We ran r2SCAN on IrZn₈Ga₂ [No. 12] and found that its ΔE_f is -0.1 eV atom⁻¹.
When C11H16N2O2S [P-1] is calculated with r2SCAN+rVV10, the ΔE_f is -0.2 eV atom⁻¹.
When Rb3Na2UF9 [P-3m1] is calculated with r2SCAN+U, the ΔE_f is -3.3 eV atom⁻¹.
When Li₃Cd₂RuO₆ [No. 12] is calculated with r2SCAN, the ΔE_f is -1.6 eV atom⁻¹.
We ran r2SCAN+U on Fr₃CeF₆ [No. 12] and found that its ΔE_f is -3.5 eV atom⁻¹.
We ran r2SCAN on NiZn [No. 12] and found that its ΔE_f is -0.2 eV atom⁻¹.
When Tl3Pr2AcS6 [C2/m] is calculated with r2SCAN+rVV10, the ΔE_f is -1.7 eV atom⁻¹.
When Rb₂Na₃H₅ [No. 12] is calculated with r2SCAN, the ΔE_f is -0.3 eV atom⁻¹.
When SrRhSi₂ [No. 11] is calculated with r2SCAN, the ΔE_f is -0.8 eV atom⁻¹.
We ran r2SCAN on SrPdGe [No. 187] and found that its ΔE_f is -0.7 eV atom⁻¹.
We ran r2SCAN on Zr₄Rh₇Sn₆ [No. 229] and found that its ΔE_f is -0.7 eV atom⁻¹.
When Ba4BiSbO [I4mm] is calculated with r2SCAN+rVV10, the ΔE_f is -1.8 eV atom⁻¹.
When Ba₄MnSb₄ [No. 137] is calculated with r2SCAN+rVV10, the ΔE_f is -1.0 eV atom⁻¹.
When Cs₃Hg₂Cl₇ [No. 139] is calculated with r2SCAN+rVV10, the ΔE_f is -1.6 eV atom⁻¹.
We ran r2SCAN+U on Er2Cu(SO4)2(TeO3)2 [P-1] and found that its ΔE_f is -2.1 eV atom⁻¹.
When Tl₄Sn₅S₁₂ [No. 2] is calculated with r2SCAN+rVV10, the ΔE_f is -0.5 eV atom⁻¹.